the sodium indium rhodium selenide Na₄In₃RhSe₈ in #166 was studied in DFT-PBEsol, where its bulk elastic modulus equals 45 GPa.

ordered In₀.₈Ga₀.₂As₀.₈Sb₀.₂ in #44 was studied in SevenNet-l3i5 (machine-learned potential), where its bulk elastic modulus equals 47 GPa.

Within PET-OMat-S (machine-learned potential), intermetallic Nb₂CrMo₃ in #166 is found to have a bulk elastic modulus of 209 GPa.

Within PET-OMat-S (machine-learned potential), the manganese cobalt telluride Mn₄CoTe₆ in #148 is found to have a bulk elastic modulus of 34 GPa.

Within PET-MAD-S 1.6 (machine-learned potential), the hafnium zirconium niobium nitride Hf₂ZrNbN₄ in #187 is found to have a bulk elastic modulus of 231 GPa.

ordered Zr₂Se₀.₂₅S₀.₇₅ in #44 was studied in PET-OMAD-S (machine-learned potential), where its bulk elastic modulus equals 109 GPa.

intermetallic NiCu₂Al₃ in #123 was studied in PET-OMat-S (machine-learned potential), where its bulk elastic modulus equals 132 GPa.

ordered Cs₀.₅K₀.₅HBr₂ in #97 was studied in DFT (r2SCAN), where its bulk elastic modulus equals 12 GPa.

ordered Na₂AlScTe₂.₅Se₁.₅ in #8 was studied in PET-OMat-S (machine-learned potential), where its bulk elastic modulus equals 34 GPa.

intermetallic Ti₄CuAg₁₁ in #221 was studied in MACE-MPA-0 (machine-learned potential), where its bulk elastic modulus equals 89 GPa.

intermetallic Au₂In₃ in #164 was studied in SevenNet-0 (machine-learned potential), where its bulk elastic modulus equals 41 GPa.

the aluminum indium gallium telluride AlInGaTe₃ in #12 was studied in PET-OMat-S (machine-learned potential), where its bulk elastic modulus equals 34 GPa.